Computed values

Y2P4O13 [C2/c] | r2SCAN+rVV10 | shear modulus 49 GPa | Young's modulus 119 GPa
GaAl31N32 [P-43m] | r²SCAN | shear modulus 131 GPa | Young's modulus 326 GPa
monoclinic Bi$_{3}$LaSe$_{6}$ [P2$_{1}$/m] | r2SCAN+rVV10 | shear modulus 17 GPa | Young's modulus 44 GPa
rhombohedral Fe$_{2}$MgO$_{24}$P$_{6}$SrTi$_{2}$ [R3] | r2SCAN+U | shear modulus 56 GPa | Young's modulus 144 GPa
KAgO [I4/mmm] | r²SCAN | shear modulus 14 GPa | Young's modulus 37 GPa
orthorhombic AuCaMg$_{2}$ [Cmcm] | r²SCAN | shear modulus 24 GPa | Young's modulus 60 GPa
rhombohedral B$_{2}$Pt$_{3}$ [R-3c] | r²SCAN | shear modulus 83 GPa | Young's modulus 226 GPa
orthorhombic Ba$_{3}$Nb$_{16}$O$_{23}$ [Cmmm] | r²SCAN | shear modulus 108 GPa | Young's modulus 273 GPa
Ag2HgGeSeS3 [Pc] | r2SCAN+rVV10 | shear modulus 12 GPa | Young's modulus 34 GPa
monoclinic GeS$_{4}$Tl$_{4}$ [Cc] | r²SCAN | shear modulus 6 GPa | Young's modulus 15 GPa
Fe7Al12 [P-1] | GGA-PBEsol | shear modulus 74 GPa | Young's modulus 188 GPa
BaCuBr3 [Pnma] | r2SCAN+rVV10 | shear modulus 11 GPa | Young's modulus 30 GPa
orthorhombic SSb$_{2}$Se$_{2}$ [Pnma] | r2SCAN+D4 | shear modulus 13 GPa | Young's modulus 32 GPa
Ba2Mn2As2O [C2/m] | r²SCAN | shear modulus 33 GPa | Young's modulus 83 GPa
trigonal SbTe [P-3m1] | r2SCAN+rVV10 | shear modulus 22 GPa | Young's modulus 53 GPa
hexagonal GaIrMg$_{2}$ [P6$_{3}$/mmc] | r²SCAN | shear modulus 44 GPa | Young's modulus 115 GPa
orthorhombic Mn$_{2}$O$_{5}$Sr$_{2}$ [Pbam] | r2SCAN+U+rVV10 | shear modulus 84 GPa | Young's modulus 206 GPa
tetragonal Mg$_{6}$Si$_{2}$Sr [P4/mmm] | r²SCAN | shear modulus 35 GPa | Young's modulus 83 GPa
orthorhombic CaCuPd [Imma] | r²SCAN | shear modulus 37 GPa | Young's modulus 97 GPa
anti-Th3P4-type La$_{4}$Sb$_{3}$ | GGA-PBEsol | shear modulus 31 GPa | Young's modulus 80 GPa
triclinic ordered CaLaFeSn$_{0.875}$Ge$_{0.125}$O$_{6}$ [P1] | r2SCAN+U | shear modulus 82 GPa | Young's modulus 213 GPa
trigonal Pd$_{2}$Se$_{3}$Tl [P-3m1] | GGA-PBEsol | shear modulus 19 GPa | Young's modulus 49 GPa
tetragonal AlMo$_{4}$V$_{5}$ [P4/mmm] | r2SCAN+rVV10 | shear modulus 77 GPa | Young's modulus 205 GPa
monoclinic AlN$_{3}$SiSr [Cc] | r²SCAN | shear modulus 102 GPa | Young's modulus 255 GPa